Calculated properties

We ran r2SCAN meta-GGA on a neutral S vacancy (V<sub>S</sub>) in Ag<sub>4</sub>HgGe<sub>2</sub>S<sub>7</sub> [No. 9] (S-rich) and found that its defect formation energy is 1.27 eV.